Calculated properties

Within r²SCAN molecular dynamics, the recoil ejection of Cu from the surface of clean Cu(111) surface after addition of 9.1 F/nm² (kick along the outward normal to the Cu atom, which has 9 Cu-Cu and 2 Cu-F bonds to the surface and lies 1.33 Å below the highest atom, 0.66 nm² cell at 0 K, one trajectory after a recoil of 5.908 eV) (remark: may be off, as the trajectory didn't conserve energy well) is found to have a spin moment inside the atomic spheres of the copper at 13.79 fs of 0.00 μ_B, a spin moment inside the atomic spheres of the copper at 25.24 fs of 0.00 μ_B, a spin moment inside the atomic spheres of the copper at 39.91 fs of 0.00 μ_B, a spin moment inside the atomic spheres of the copper at 55.65 fs of 0.00 μ_B, a spin moment inside the atomic spheres of the copper at 70.11 fs of 0.00 μ_B and a spin moment inside the atomic spheres of the copper at 89.39 fs of 0.00 μ_B.